- PbGe8C (R3m): SCAN+rVV10 formation energy 0.38 eV atom⁻¹
- CaAlAg4 (F-43m): PBEsol formation energy -0.14 eV atom⁻¹
- AgAu5In2 intermetallic (I4/mmm): r2SCAN formation energy -0.13 eV atom⁻¹
- nickel cadmium zinc oxide (NiCd2Zn3O6) (R3): HSE06 formation energy -1.28 eV atom⁻¹